DFT results

KCrSnS4 (Pm) by r²SCAN+rVV10 → holes' distance to the next band at their edge 0.18 eV, electrons' least distance to the next band, among the states near their edge 0.95 eV, holes' least distance to the next band, among the states near their edge 0.07 eV
trigonal H4 Mg1 O4 Zn1 (P-3m1) by r²SCAN+rVV10 → holes' distance to the next band at their edge 0.00 eV, electrons' least distance to the next band, among the states near their edge 1.94 eV, holes' least distance to the next band, among the states near their edge 0.00 eV, mean hole mass within the layers 2.17 mₑ
monoclinic Cr1 Rb1 Se4 Sn1 (Pm) by r²SCAN+rVV10 → holes' distance to the next band at their edge 0.06 eV, electrons' least distance to the next band, among the states near their edge 1.09 eV, holes' least distance to the next band, among the states near their edge 0.00 eV
trigonal Ga2 Mn2 S5 (P-3m1) by r²SCAN → holes' distance to the next band at their edge 0.46 eV, electrons' least distance to the next band, among the states near their edge 0.25 eV, holes' least distance to the next band, among the states near their edge 0.30 eV
orthorhombic Ba1 Br4 In2 (Pmmn) by r²SCAN+rVV10 → holes' distance to the next band at their edge 0.06 eV, electrons' least distance to the next band, among the states near their edge 0.35 eV, holes' least distance to the next band, among the states near their edge 0.00 eV, mean hole mass within the layers 0.32 mₑ
Zn4AlPS4 (Imm2) by r²SCAN → holes' distance to the next band at their edge 0.16 eV, least vertical distance from the electrons' band to the next, near its edge 0.69 eV, holes' least distance to the next band, among the states near their edge 0.06 eV
orthorhombic calcium yttrium aluminate (CaYAlO4) (Cmcm) by r²SCAN → holes' distance to the next band at their edge 0.26 eV, electrons' least distance to the next band, among the states near their edge 1.58 eV, holes' least distance to the next band, among the states near their edge 0.09 eV, distance from the electrons' edge to the other spin's 0.00 eV, distance from the holes' edge to the other spin's 0.00 eV
CdCl2-type NiI2 (R-3m) by r²SCAN+rVV10 → holes' distance to the next band at their edge 0.00 eV, electrons' least distance to the next band, among the states near their edge 0.18 eV, holes' least distance to the next band, among the states near their edge 0.00 eV
tetragonal Br2 Na2 Pb1 Se1 (I4/mmm) by r²SCAN → holes' distance to the next band at their edge 1.24 eV, electrons' least distance to the next band, among the states near their edge 0.60 eV, holes' least distance to the next band, among the states near their edge 1.17 eV, mean mass of the heavier carrier in r2SCAN 0.19 mₑ
rhombohedral As3 K1 Mn4 (R-3m) by r²SCAN+rVV10 → holes' distance to the next band at their edge 0.00 eV, electrons' least distance to the next band, among the states near their edge 0.21 eV, holes' least distance to the next band, among the states near their edge 0.00 eV
monoclinic C5H4 (C2/m) by r²SCAN+rVV10 → holes' distance to the next band at their edge 0.67 eV, electrons' least distance to the next band, among the states near their edge 1.79 eV, holes' least distance to the next band, among the states near their edge 0.59 eV, distance from the electrons' edge to the other spin's 0.00 eV, distance from the holes' edge to the other spin's 0.00 eV
tetragonal Ca2 N2 Zn1 (I4/mmm) by r²SCAN → holes' distance to the next band at their edge 0.00 eV, electrons' least distance to the next band, among the states near their edge 2.87 eV, holes' least distance to the next band, among the states near their edge 0.00 eV
rock-salt silver monobromide by r²SCAN+rVV10 → holes' distance to the next band at their edge 0.00 eV, holes' least distance to the next band, among the states near their edge 0.00 eV, distance from the electrons' edge to the other spin's 0.00 eV, distance from the holes' edge to the other spin's 0.00 eV, mean mass of the heavier carrier 0.66 mₑ, ratio of the heavier carrier's mean mass to the lighter one's 3.00
NaTi2N3 (I4/mmm) by r²SCAN → holes' distance to the next band at their edge 0.00 eV, electrons' least distance to the next band, among the states near their edge 2.24 eV, holes' least distance to the next band, among the states near their edge 0.00 eV, mean mass of the heavier carrier 0.66 mₑ
beta-vanadia (P21/m) by r²SCAN+rVV10 → holes' distance to the next band at their edge 0.02 eV, electrons' least distance to the next band, among the states near their edge 0.07 eV, holes' least distance to the next band, among the states near their edge 0.00 eV, mean electron mass within the layers 0.79 mₑ
NaCrGeS4 (Pm) by r²SCAN → holes' distance to the next band at their edge 0.15 eV, electrons' least distance to the next band, among the states near their edge 1.15 eV, holes' least distance to the next band, among the states near their edge 0.03 eV